crystal; space group; functional; magnetization M [Bohr magnetons per atom]
Am2MnO2Se2; P-4m2; r2SCAN meta-GGA; 0.00
Pt4Fe3Ti2; C2/m; r2SCAN meta-GGA; 0.95
Ti2CrSe6; C2/m; r2SCAN+rVV10; 0.29
MnZnTe2; P-4m2; r2SCAN+rVV10; 0.00